DFT results

4H-carborundum, carbon self-interstitial neighboring scandium substituting for silicon, at a cubic (k) Si lattice site, total spin moment 0 μB in the -1 charge state and 1 μB in the -2 charge state | r2SCAN | ΔQ (-1/-2): 1.08 amu^½ Å | maximum ionic displacement between the -1 and -2 charge states: 0.11 angstrom
zinc-blende gallium(III) antimonide (F-43m, no. 216), antisite antimony on the gallium sublattice, spin state with total moment 1 μB for defect charge +1 and 0 μB for defect charge 0 | DD-r2SCAN | ΔQ (+1/0): 2.00 amu^½ Å | maximum ionic displacement between the +1 and 0 charge states: 0.06 angstrom
alpha-quartz silicon(IV) oxide (P3_221, no. 154), oxygen divacancy, net spin moment: 1 μB for charge +1, 0 μB for charge 0, metastable defect configuration for charge +1 | HISS (remark: one charge is never the lowest (negative U)) | ΔQ (+1/0): 2.53 amu^½ Å | maximum ionic displacement between the +1 and 0 charge states: 0.26 angstrom
diamond cubic elemental silicon, substitutional arsenic dopant neighboring a substitutional arsenic dopant, spin state with total moment 1 μB for defect charge +1 and 0 μB for defect charge 0 | r2SCAN (remark: it has rearranged away from the named sites; the pair isn't bound at some charges) | ΔQ (+1/0): 7.52 amu^½ Å | maximum ionic displacement between the +1 and 0 charge states: 0.81 angstrom
wurtzite beryllium monoxide (P6_3mc, no. 186), boron substituting for beryllium, net spin moment: 0 μB for charge -3, 1 μB for charge -4, metastable defect configuration for charge -3 | HSE06 (remark: the same atoms are lower as another defect; an unsure charge correction) | ΔQ (-3/-4): 2.05 amu^½ Å | maximum ionic displacement between the -3 and -4 charge states: 0.49 angstrom
interstitial O near the a-HfO2/a-InGaZnO4 interface, in the amorphous InGaZnO4 layer, 5.9 Å away from interface 2, 0 state bound to 1 In + 1 O + 1 Zn, -2 state to 1 Ga + 1 In + 1 Zn | HSE06 (remark: one site in one model; the glass itself may hold the carrier; its depth differs with its charge; this method missed its lab check; includes rebonding) | ΔQ (0/-2): 18.9 amu^½ Å
zircon-type ZrSiO4, phosphorus substituting for silicon, net spin moment: 1 μB for charge -2, 0 μB for charge -3, metastable defect configuration for charge -3 | HSE06 (remark: one charge is never the lowest (negative U)) | ΔQ (-2/-3): 2.52 amu^½ Å | maximum ionic displacement between the -2 and -3 charge states: 0.35 angstrom
cubic gallium monoarsenide, tungsten interstitial, spin state with total moment 2 μB for defect charge +2 and 1 μB for defect charge +1 | DD-r2SCAN | ΔQ (+2/+1): 2.93 amu^½ Å | maximum ionic displacement between the +2 and +1 charge states: 0.13 angstrom
c-diindium trioxide, vacancy on the oxygen sublattice neighboring nitrogen substituting for oxygen, net spin moment: 1 μB for charge +2, 0 μB for charge +1, metastable defect configuration for charge +1 | r2SCAN (remark: one charge is never the lowest (negative U)) | ΔQ (+2/+1): 3.03 amu^½ Å | maximum ionic displacement between the +2 and +1 charge states: 0.31 angstrom
ordered Hf0.5Zr0.5O2 (Pc, no. 7), vacancy on the oxygen sublattice neighboring yttrium substituting for zirconium, O position, neighbour shell 1 Hf + 2 Zr averaging 2.11 Å, spin moment 1 μB at q = 0, 0 μB at q = -1, metastable at q = -1 | HISS (remark: the pair isn't bound at some charges) | ΔQ (0/-1): 2.38 amu^½ Å | maximum ionic displacement between the 0 and -1 charge states: 0.12 angstrom
interstitial O near the a-HfO2/a-InGa3Zn2O8 interface, 2.5 Å inside amorphous HfO2 from interface 1, 2×Hf + 1×O bonding in charge state +2, 3×Hf + 1×Zn in charge state -2 | HSE06 (remark: one site in one model; includes a wider rearrangement of the stack; the defect moves or rebonds away from this site; this method missed its lab check; includes rebonding) | ΔQ (0/-2): 17.7 amu^½ Å
zinc-blende GaP (F-43m), Cl on P's site, net spin 0 μB at charge +2 and 1 μB at charge +1 | DD-r2SCAN (remark: one charge is never the lowest (negative U)) | ΔQ (+2/+1): 0.71 amu^½ Å | maximum ionic displacement between the +2 and +1 charge states: 0.03 angstrom
m-hafnium(IV) oxide, lutetium substituting for hafnium neighboring lutetium substituting for hafnium, spin state with total moment 1 μB for defect charge +1 and 0 μB for defect charge 0 | HSE06 | ΔQ (+1/0): 3.56 amu^½ Å | maximum ionic displacement between the +1 and 0 charge states: 0.23 angstrom
anatase titanium(IV) oxide, chromium substituting for titanium, spin state with total moment 2 μB for defect charge +2 and 1 μB for defect charge +1 | DD-r2SCAN (remark: the same atoms are lower as another defect; the spin is unsure) | ΔQ (+2/+1): 2.32 amu^½ Å | maximum ionic displacement between the +2 and +1 charge states: 0.20 angstrom
zinc-blende ZnS, titanium substituting for zinc, spin state with total moment 0 μB for defect charge +2 and 1 μB for defect charge +1 | r2SCAN | ΔQ (+2/+1): 1.82 amu^½ Å | maximum ionic displacement between the +2 and +1 charge states: 0.08 angstrom
wurtzite GaN (P63mc), Mn on Ga's site next to S on N's site, net spin 3 μB at charge +2 and 4 μB at charge +1 | HSE06 (remark: the pair isn't bound at some charges) | ΔQ (+2/+1): 1.62 amu^½ Å | maximum ionic displacement between the +2 and +1 charge states: 0.13 angstrom